First-principles data

crystal	system	theory	remark	infrared intensity (per cell, field normal to the surface) [km/mol]
bare Rh(111) surface	band of the C-H stretch of CH bonded to two C and Rh (the higher in wavenumber of 2 such; 4 modes per cell) at the reacting site after the step RuCp2 → Ru(C5H5)* + C5H5*, 1.0 nm² supercell	rev-vdW-DF2	not checked against measurements; the product may have lower forms	1.9
α-cristobalite SiO2(101) slab bearing 4.9 single silanols (≡Si-OH) per square nanometer of surface	band of the O-H stretch of OH bonded to Si (one mode per cell) at the reacting site before the step Ta-O-H* + HfCl4 → Ta-O-HfCl3* + HCl (earlier: TaCl5 binds at O-H and loses Cl as HCl, then H2O replaces the grafted group's Cl with OH, releasing HCl (four times)), 1.6 nm² supercell	r²SCAN+rVV10	not checked against measurements	4.5